* Ti on Si's site with added H near the interface of HfO2/SiO2 on Si0.75Ge0.25(001) strained to Si, 3.2 Å into the Si0.75Ge0.25 from interface 1, the upper (001) face of Si0.75Ge0.25 against SiO2: r²SCAN (remark: one site in one model; this method missed its lab check) Ti–H separation at charge state -1 1.715 Å, harmonic ν(Ti-H) at charge state -1 1627 1/cm, Ti-H stretching-mode wavenumber including anharmonicity, charge state -1 1572 1/cm, harmonic Ti-D stretching-mode wavenumber in the -1 charge state 1163 1/cm, anharmonic Ti-D stretch wavenumber at charge state -1 1135 1/cm